Computed values

HSE03+SOC run on Ta9Sn2Pb in C2/m, -3.6% biaxial strain in the (100) plane, other dimensions held finished: computed band gap = 0.00 eV
r2SCAN+D3(BJ) run on AsNO in No. 145 finished: computed smallest direct gap = 3.150 eV
r2SCAN+SOC run on Cu2NiSiO4 in No. 10 finished: largest spin moment on one atom = 1.616 μB, largest orbital moment on one atom, in size = 0.078 μB
r2SCAN run on NbCoPb in F-43m finished: electron effective mass = 1.33 electron masses